orthorhombic SnO (P212121, no. 19) by HSE06 => calculated band gap 1.2 eV; vs measured: SnO (P4/nmm): band gap 0.7 eV (indirect, optical absorption)
orthorhombic Y(SeH)Se (Pmn21, no. 31) by r2SCAN+rVV10 => average QTAIM atomic volume of Y 15.3 Å^3, average QTAIM atomic volume of H 7.7 Å^3, average QTAIM atomic volume of Se 36.8 Å^3